Computed values

crystal & symmetry & theory & volume [Å³/atom] \\
\hline
ordered RbTa0.5Nb0.5O3 & #225 & GGA-PBEsol & 13 \\